DFT results

According to DD-PBE0 on HSE06 geometries, a defect pair of lithium on the gallium site and lithium at an interstitial site in gallium mononitride (charge +1, spin 1, about Cs symmetry, nucleus: Ga with 4 N at 1.92 to 1.94 Å, 1.94 Å from the atom with the most spin, mean of 2 alike) (remark: the isotropic part lacks core polarization) has an isotropic ⁶⁹Ga hyperfine coupling a of -50.4 MHz and an axial ⁶⁹Ga hyperfine coupling b (A∥ = a + 2b) of 0.90 MHz.